Simulation summary

Formula; Symmetry; System; Method; Electron work function [eV]
CoFe2Ni(110); Fm-3m; -; r²SCAN; 4.8
m-B3Ni4(11-1); -; no spin; r²SCAN; 4.8
pyrite copper disulfide(210); -; -; r2SCAN+rVV10; 5.4
FeGeSi(110); Cmce; no spin; r²SCAN; 5.0
Fe3Pd4Sn4Ti4(100); P-43m; -; r²SCAN; 4.0
Cu3GaMn2(02-21); R-3m; -; r²SCAN; 4.4
Si2Te; Cmcm; (010) surface; r2SCAN+rVV10; 4.1
Hf2O2Pb(105); I4/mmm; -; r²SCAN; 4.2